Calculations on a Ga atom (bonded to 5 O at 1.87 to 2.04 Å) in glassy Ga2O3 (defect-free, quenched sample 8) with r2SCAN meta-GGA (remark: such values missed their lab check; a learned potential made the glass; the sign means little, as η is near 1) yield a quadrupole interaction constant C_Q of the ⁷¹Ga nucleus of 8.1 MHz and an electric-field-gradient (EFG) asymmetry η of 0.96.